DFT-HSE06 run on 4H-SiC (P63mc), C on Si's site next to P on Si's site, in its lowest form at each charge (remark: a charge isn't stable at this strain; not checked against measurements) finished: transition level above the valence band top at -2% biaxial strain in the (001) plane (+1/-1) = 3.100 eV